Calculations on Ag₂CdSnS₂Se₂ (P1) with hybrid DFT (HSE06) yield a volume of 26 Å³/atom.

Calculations on the Co₂AgAl₄ (11-20) surface (R-3m) (thickness t = 4.2 Å) with MS0 (remark: doubtful: it includes the strain energy of another functional's geometry) yield a surface energy of 1.5 J/m2.